{"compound": "SrCaCu2O4", "space_group": "P4/mmm", "system": "+1% biaxial strain in the (001) plane, other dimensions held", "method": "PW91", "density of states within about 0.2 eV of the Fermi level [states/eV per atom]": 0.184}
{"compound": "AlCu intermetallic", "space_group": "P1̄", "system": "ε = +2% along [001], all other strain components zero", "method": "r2SCAN+D4", "density of states within about 0.2 eV of the Fermi level [states/eV per atom]": 0.208}
{"compound": "TiNbRu₂ intermetallic", "space_group": "P4/mmm", "method": "PBE", "density of states within about 0.2 eV of the Fermi level [states/eV per atom]": 0.748, "mean Fermi velocity [10⁵ m/s]": 3.540}
{"compound": "thallium indium arsenide (TlInAs₂)", "space_group": "P4/mmm", "method": "LDA+SOC", "density of states within about 0.2 eV of the Fermi level [states/eV per atom]": 0.407, "mean Fermi velocity [10⁵ m/s]": 7.832}
{"compound": "Mn₂FeCo intermetallic", "space_group": "Pmm2", "system": "+2% [001] uniaxial strain", "method": "r2SCAN", "remark": "doubtful", "density of states within about 0.2 eV of the Fermi level [states/eV per atom]": 1.103, "mean Fermi velocity [10⁵ m/s]": 2.801}
{"compound": "HfZr₄CN₄", "space_group": "Imm2", "system": "+0.75% shear, axes [100] and [001]", "method": "LDA", "density of states within about 0.2 eV of the Fermi level [states/eV per atom]": 0.305}
{"compound": "platinum palladium nickel silicide (PtPdNi₂Si₄)", "space_group": "Pm", "system": "(010) biaxial strain, ε∥ = +2%, ε⊥ = 0", "method": "PW91", "density of states within about 0.2 eV of the Fermi level [states/eV per atom]": 0.361, "energy relative to the unstrained cell [meV/atom]": 12.17, "mean in-plane stress, positive in tension [GPa]": 6.623}
{"compound": "TaSiC₂", "space_group": "P3m1", "method": "PBEsol", "density of states within about 0.2 eV of the Fermi level [states/eV per atom]": 0.209}
{"compound": "gallium bismuthide", "space_group": "Pm3̄m", "method": "WC", "density of states within about 0.2 eV of the Fermi level [states/eV per atom]": 0.559}
{"compound": "Ti2TaMoSi4", "space_group": "Pmm2", "system": "+1.5% biaxial strain in the (001) plane", "method": "PBE", "density of states within about 0.2 eV of the Fermi level [states/eV per atom]": 0.495}
{"compound": "PbSiCSn", "space_group": "P3m1", "method": "rev-vdW-DF2", "density of states within about 0.2 eV of the Fermi level [states/eV per atom]": 0.457}
{"compound": "RuCo₂Cu intermetallic", "space_group": "Cm", "system": "(100) biaxial strain, ε = +3%", "method": "r2SCAN", "density of states within about 0.2 eV of the Fermi level [states/eV per atom]": 0.807, "mean Fermi velocity [10⁵ m/s]": 3.171, "spin polarisation near the Fermi level [%]": -29.38, "largest spin moment on one atom [μB]": 2.033}
{"compound": "cobalt palladium nickel germanide (CoPdNi₂Ge₄)", "space_group": "Pm", "method": "LDA", "remark": "doubtful: the average over energy may be far from the value at the Fermi level itself, and can even change the other way", "density of states within about 0.2 eV of the Fermi level [states/eV per atom]": 0.320}
{"compound": "Zr2SSe2Te", "system": "sheet, +1% biaxial strain in its plane", "method": "WC", "remark": "doubtful", "density of states within about 0.2 eV of the Fermi level [states/eV per atom]": 0.099}
{"compound": "TiVO4", "space_group": "Cmmm", "system": "-0.8% biaxial strain in the (100) plane", "method": "PBE", "density of states within about 0.2 eV of the Fermi level [states/eV per atom]": 0.447, "spin polarisation near the Fermi level [%]": 99.72, "largest spin moment on one atom [μB]": 1.079}
{"compound": "ReSSe", "space_group": "R3m", "method": "LDA", "density of states within about 0.2 eV of the Fermi level [states/eV per atom]": 0.908, "mean Fermi velocity [10⁵ m/s]": 2.635}
{"compound": "NbWS2Te2", "space_group": "P-6m2", "system": "+1.5% shear strain between [11-20] and [0001]", "method": "r2SCAN+rVV10", "density of states within about 0.2 eV of the Fermi level [states/eV per atom]": 0.774, "energy relative to the unstrained cell [meV/atom]": 0.252, "shear stress [GPa]": 0.228}
{"compound": "ordered Hf₀.₇₅Ti₀.₂₅N", "space_group": "Imm2", "method": "LDA", "density of states within about 0.2 eV of the Fermi level [states/eV per atom]": 0.262}
{"compound": "rubidium copper telluride (RbCu₄Te₃)", "space_group": "P4/mmm", "system": "(001) biaxial strain, ε = +1.5%", "method": "PBEsol", "density of states within about 0.2 eV of the Fermi level [states/eV per atom]": 0.317, "energy relative to the unstrained cell [meV/atom]": 0.750, "mean in-plane stress, positive in tension [GPa]": 0.353}
{"compound": "CoNi₂Cu₂ intermetallic", "space_group": "I4/mmm", "method": "PBE", "density of states within about 0.2 eV of the Fermi level [states/eV per atom]": 1.307, "spin polarisation near the Fermi level [%]": -67.76, "largest spin moment on one atom [μB]": 1.647}
{"compound": "Ag₅CuSn₂ intermetallic", "space_group": "Pm", "system": "+3% [100] uniaxial strain", "method": "PBE", "density of states within about 0.2 eV of the Fermi level [states/eV per atom]": 0.308, "energy relative to the unstrained cell [meV/atom]": 3.167, "uniaxial stress, positive in tension [GPa]": 1.571}
{"compound": "rock-salt VN", "space_group": "Fm-3m", "method": "r2SCAN", "density of states within about 0.2 eV of the Fermi level [states/eV per atom]": 0.828, "mean Fermi velocity [10⁵ m/s]": 4.483}
{"compound": "MoReTe4", "space_group": "P-6m2", "system": "at 1 GPa", "method": "rVV10", "density of states within about 0.2 eV of the Fermi level [states/eV per atom]": 0.589, "spin polarisation near the Fermi level [%]": 24.60, "largest spin moment on one atom [μB]": 0.423}
{"compound": "platinum nickel germanide (PtNiGe₂)", "space_group": "Pmc2₁", "system": "(001) biaxial strain, ε = -0.8%", "method": "PBE", "density of states within about 0.2 eV of the Fermi level [states/eV per atom]": 0.290, "energy relative to the unstrained cell [meV/atom]": 1.164, "mean in-plane stress, positive in tension [GPa]": -1.356}